Calculated properties

TaMo$_{10}$ (C2/m, no. 12) by DFT-PBEsol -> bulk modulus 276 GPa
Rh$_{4}$Pt (I4/m, no. 87) by DFT-PBEsol -> bulk modulus 295 GPa
Zr$_{3}$TaPt$_{2}$Ge$_{4}$ (Cm, no. 8) by DFT-r2SCAN -> bulk modulus 165 GPa
TaV$_{2}$N$_{3}$ (R32, no. 155) by PET-MAD-S 1.6 (machine-learned potential) -> bulk modulus 298 GPa
LaLu$_{3}$Cr$_{4}$C$_{2}$Si$_{4}$ (Amm2, no. 38) by PET-OMat-S (machine-learned potential) -> bulk modulus 104 GPa
Sc$_{3}$AuAl$_{2}$ (P4/mmm, no. 123) by DFT-PBEsol -> bulk modulus 91 GPa
ZrNbMo (Imma, no. 74) by MACE-MPA-0 (machine-learned potential) -> bulk modulus 143 GPa
Ca2Ta2Ni11Pd (I4/mmm) by MACE-MPA-0 (machine-learned potential) -> bulk modulus 131 GPa
Y$_{3}$Ge$_{2}$ (P4/mbm, no. 127) by SevenNet-l3i5 (machine-learned potential) -> bulk modulus 71 GPa
hexagonal Pd$_{2}$Ge (P$\bar{6}$2m, no. 189) by DFT-r2SCAN -> bulk modulus 167 GPa
CaRh$_{2}$Ge$_{2}$ (P4/nmm, no. 129) by PET-OMat-S (machine-learned potential) -> bulk modulus 113 GPa
K$_{2}$NaGaH$_{6}$ (Fm$\bar{3}$m, no. 225) by PET-OMAD-S (machine-learned potential) -> bulk modulus 25 GPa